Calculated properties

* Ta at an Zr site in a-Zr$_{41}$Si$_{11}$N$_{48}$, arithmetic mean over sites: PBEsol on r2SCAN geometries (remark: not checked against measurements; a learned potential made the glass; the electronic state varies in some hops; sites were chosen for an easy hop of the host's atom) energy barrier for hopping into an adjacent Zr vacancy 2.33 eV, vacancy-assisted diffusion activation energy measured from the Zr self-diffusion value (difference of migration barriers, less the binding to the vacancy) 0.32 eV
* Sn at an Zr site in a-ZrB$_2$, arithmetic mean over sites: r2SCAN meta-GGA (remark: not checked against measurements; a learned potential made the glass; some hops end in hardly any well; sites were chosen for an easy hop of the host's atom) energy barrier for hopping into an adjacent Zr vacancy 0.72 eV
* Be on Zr's site in amorphous ZrB2, mean over sites: r2SCAN meta-GGA (remark: not checked against measurements; a learned potential made the glass; sites were chosen for an easy hop of the host's atom) energy barrier for hopping into an adjacent Zr vacancy 0.59 eV